DFT results

1. (1 1 0)-oriented Ir5TiMg2B2 surface (space group P4/mbm), outermost layer 2 Ir, subsurface Mg2Ir2B2: r2SCAN meta-GGA workfunction 4.42 eV